Calculated properties

When substitutional Hf at the In site with added H near the interface between amorphous Al₂O₃ and bixbyite In₂O₃(001) (depth into In₂O₃ (bixbyite) from interface 1: 3.7 Å) is calculated with HSE (remark: one site in one model; not checked against measurements), the binding energy (positive if bound) relative to interstitial H 7.3 Å into the bixbyite In2O3 (Fermi level at the VBM of bixbyite In2O3) is -0.51 eV, the binding energy (positive if bound) relative to interstitial H 7.3 Å into the bixbyite In2O3 (Fermi level at mid-gap of bixbyite In2O3) is -0.51 eV and the binding energy (positive if bound) relative to interstitial H 7.3 Å into the bixbyite In2O3 (Fermi level at the CBM of bixbyite In2O3) is -0.51 eV.